Computed values

Fm3̄m Al0.83Sc0.17N with oxygen on 12.5% of its anion sites and charge-compensating vacancies on 4.17% of its cation sites, unstressed, disorder represented by a single Al38Sc8N42O6 quasirandom cell by r2SCAN+rVV10 → Bader charge of Al (average) 2.54 e, Bader charge of Sc (average) 1.91 e, Bader charge of N (average) -2.42 e, Bader charge of O (average) -1.71 e
O-deficient, Al-doped monoclinic Hf0.5Zr0.5O2 (P21/c), 6.25% of cation sites holding Al and 1.56% of O sites empty for charge neutrality, on a (111) polar-phase template at +3% epitaxial strain, in its own energetically favored orientation, one Hf15Zr15Al2O63 quasirandom configuration by r2SCAN+rVV10 → Bader charge of Al (average) 2.59 e, Bader charge of Hf (average) 2.72 e, Bader charge of Zr (average) 2.68 e, Bader charge of O (average) -1.37 e
Ca-Hf co-doped wurtzite AlN with 8.33% Ca and 8.33% Hf on the cation sites, (0001)-oriented film at +3% biaxial strain, single Al40Ca4Hf4N48 special quasirandom structure by r2SCAN+rVV10 → Bader charge of Al (average) 2.49 e, Bader charge of Ca (average) 1.45 e, Bader charge of Hf (average) 2.35 e, Bader charge of N (average) -2.39 e
wurtzite AlN with Mg on 4.17% of the cation sites and Sn on 4.17% of the cation sites, stress-free, one quasi-random Al44Mg2Sn2N48 cell by r2SCAN+rVV10 → Bader charge of Al (average) 2.50 e, Bader charge of Mg (average) 1.69 e, Bader charge of Sn (average) 2.04 e, Bader charge of N (average) -2.45 e
AlN in the NaCl (B1) structure containing 4.17% calcium and 4.17% zirconium on the metal sites, unstressed, disorder represented by a single Al44Ca2Zr2N48 quasirandom cell by r2SCAN+rVV10 → Bader charge of Al (average) 2.54 e, Bader charge of Zr (average) 2.38 e, Bader charge of Ca (average) 1.37 e, Bader charge of N (average) -2.48 e
tetragonal polymorph of Hf0.5Zr0.5O2 (P42/nmc) with 6.25% of its cation sites taken by Al and 6.25% by Ta, unstressed, disorder represented by a single Hf14Zr14Al2Ta2O64 quasirandom cell by r2SCAN+rVV10 (remark: the tetragonal cell is distorted, and is tetragonal only on average) → Bader charge of Al (average) 2.59 e, Bader charge of Hf (average) 2.74 e, Bader charge of Zr (average) 2.69 e, Bader charge of Ta (average) 3.03 e, Bader charge of O (average) -1.36 e
polar orthorhombic (Pca21) ZrO2 with Al on 3.12% of the cation sites, Y on 3.12% of the cation sites and compensating vacancies on 1.56% of the O sites, stress-free, one quasi-random Zr30AlYO63 cell by r2SCAN+rVV10 → Bader charge of Al (average) 2.57 e, Bader charge of Zr (average) 2.69 e, Bader charge of Y (average) 2.25 e, Bader charge of O (average) -1.36 e
layered hexagonal AlN doped with 8.33 cat% In, held flat, Al44In4N48 SQS supercell, one configuration, coherent with wurtzite (0001) at +2% biaxial strain by r2SCAN+rVV10 → Bader charge of Al (average) 2.52 e, Bader charge of In (average) 1.65 e, Bader charge of N (average) -2.45 e
antipolar orthorhombic Pbca ZrO2 with an aluminum cation fraction of 6.25% and a compensating oxygen-vacancy concentration of 1.56% of O sites, on a (001) polar-phase template at +2% epitaxial strain, in its own energetically favored orientation, one Zr30Al2O63 quasirandom configuration by r2SCAN+rVV10 → Bader charge of Al (average) 2.58 e, Bader charge of Zr (average) 2.68 e, Bader charge of O (average) -1.36 e
AlN with the flat-layer hexagonal structure, held unbuckled, in-plane lattice fixed to that of wurtzite (0001) at +2% biaxial strain by r2SCAN+rVV10 → Bader charge of Al (average) 2.53 e, Bader charge of N (average) -2.53 e
rs-Al0.75Sc0.25N with 12.5 cation% Gd, unstressed, disorder represented by a single Al30Sc12Gd6N48 quasirandom cell by r2SCAN+rVV10 → Bader charge of Al (average) 2.51 e, Bader charge of Sc (average) 1.89 e, Bader charge of Gd (average) 1.87 e, Bader charge of N (average) -2.27 e
AlN (wurtzite), Sc content 50% of cation sites, (0001)-oriented film at +1% biaxial strain, single Al24Sc24N48 special quasirandom structure by r2SCAN+rVV10 → Bader charge of Al (average) 2.49 e, Bader charge of Sc (average) 1.89 e, Bader charge of N (average) -2.19 e
layered hexagonal (held flat) AlN with Ga on 50% of the cation sites, stress-free, one quasi-random Al24Ga24N48 cell by r2SCAN+rVV10 → Bader charge of Al (average) 2.52 e, Bader charge of Ga (average) 1.72 e, Bader charge of N (average) -2.12 e
wurtzite Al0.75Sc0.25N with Zn on 2.08% of the cation sites and Si on 2.08% of the cation sites, stress-free, one quasi-random Al34Sc12SiZnN48 cell by r2SCAN+rVV10 → Bader charge of Al (average) 2.50 e, Bader charge of Sc (average) 1.88 e, Bader charge of Zn (average) 1.08 e, Bader charge of Si (average) 3.13 e, Bader charge of N (average) -2.33 e
AlN (wurtzite), In content 8.33% of cation sites, unstressed, disorder represented by a single Al44In4N48 quasirandom cell by r2SCAN+rVV10 → Bader charge of Al (average) 2.50 e, Bader charge of In (average) 1.55 e, Bader charge of N (average) -2.42 e
tetragonal polymorph of Hf0.5Zr0.5O2 (P42/nmc) with 12.5% of its cation sites taken by Al and 6.25% by W, unstressed, disorder represented by a single Hf13Zr13Al4W2O64 quasirandom cell by r2SCAN+rVV10 (remark: the tetragonal cell is distorted, and is tetragonal only on average) → Bader charge of Al (average) 2.59 e, Bader charge of Hf (average) 2.73 e, Bader charge of Zr (average) 2.69 e, Bader charge of W (average) 3.13 e, Bader charge of O (average) -1.36 e
cation-deficient rocksalt AlN with 18.8% Si and 6.25% compensating vacancies on the cation sublattice, unstressed, disorder represented by a single Al36Si9N48 quasirandom cell by r2SCAN+rVV10 → Bader charge of Al (average) 2.54 e, Bader charge of Si (average) 3.16 e, Bader charge of N (average) -2.50 e
Al0.75Sc0.25N in the NaCl (B1) structure containing 4.17% calcium and 4.17% zirconium on the metal sites, unstressed, disorder represented by a single Al32Sc12Zr2Ca2N48 quasirandom cell by r2SCAN+rVV10 → Bader charge of Al (average) 2.52 e, Bader charge of Sc (average) 1.89 e, Bader charge of Ca (average) 1.36 e, Bader charge of Zr (average) 2.39 e, Bader charge of N (average) -2.31 e
Zn-Zr co-doped wurtzite AlN with 16.7% Zn and 16.7% Zr on the cation sites, (0001)-oriented film at +2% biaxial strain, single Al32Zn8Zr8N48 special quasirandom structure by r2SCAN+rVV10 → Bader charge of Al (average) 2.49 e, Bader charge of Zn (average) 1.09 e, Bader charge of Zr (average) 2.31 e, Bader charge of N (average) -2.23 e
AlN in the NaCl (B1) structure containing 4.17% magnesium and 4.17% hafnium on the metal sites, unstressed, disorder represented by a single Al44Mg2Hf2N48 quasirandom cell by r2SCAN+rVV10 → Bader charge of Al (average) 2.54 e, Bader charge of Hf (average) 2.41 e, Bader charge of Mg (average) 1.71 e, Bader charge of N (average) -2.50 e
rock salt Al0.67Sc0.33N with Mg on 4.17% of the cation sites and O on 4.17% of the anion sites, stress-free, one quasi-random Al30Sc16Mg2N46O2 cell by r2SCAN+rVV10 → Bader charge of Al (average) 2.52 e, Bader charge of Sc (average) 1.90 e, Bader charge of Mg (average) 1.72 e, Bader charge of N (average) -2.31 e, Bader charge of O (average) -1.68 e
AlN (wurtzite), La content 33.3% of cation sites, (0001)-oriented film at -1% biaxial strain, single Al32La16N48 special quasirandom structure by r2SCAN+rVV10 → Bader charge of Al (average) 2.47 e, Bader charge of La (average) 1.79 e, Bader charge of N (average) -2.24 e
layered hexagonal AlN doped with 25 cat% Nd, held flat, unstressed, disorder represented by a single Al36Nd12N48 quasirandom cell by r2SCAN+rVV10 → Bader charge of Al (average) 2.49 e, Bader charge of Nd (average) 1.84 e, Bader charge of N (average) -2.33 e
Ca-Ti co-doped wurtzite AlN with 8.33% Ca and 8.33% Ti on the cation sites, unstressed, disorder represented by a single Al40Ca4Ti4N48 quasirandom cell by r2SCAN+rVV10 → Bader charge of Al (average) 2.49 e, Bader charge of Ca (average) 1.43 e, Bader charge of Ti (average) 2.05 e, Bader charge of N (average) -2.37 e